First-principles data

We ran r2SCAN meta-GGA on PdNiAs [P4/nmm, No. 129] and found that its ρλ product along the least favorable axis is 10.8 ×10⁻¹⁶ Ω m². We ran r2SCAN+rVV10 on Tl<sub>4</sub>FrBr<sub>5</sub> [Immm, No. 71] and found that its E above hull is 52 meV per atom, its density is 6.20 g cm⁻³ and its energy of formation including the spin-orbit interaction is -1.042 eV/atom.